{"compound": "Si", "system": "substitutional Bi neighboring substitutional Bi, charge 0, atom: Bi with 3 Si at 2.64 to 2.65 Å and 1 Bi at 3.19 Å, part of the defect", "method": "r2SCAN ΔSCF", "remark": "such values missed their lab check, which had only other elements; one k-point can split like atoms by about 0.3 eV; the frozen core may make Bi's shifts too large", "core-level Bi 4f binding-energy shift (relative to Bi on Si's site at charge +1) [eV]": -0.95, "initial-state part of the Bi 4f shift (relative to Bi on Si's site at charge +1) [eV]": -0.89, "final-state (screening) part of the Bi 4f shift (relative to Bi on Si's site at charge +1) [eV]": -0.06}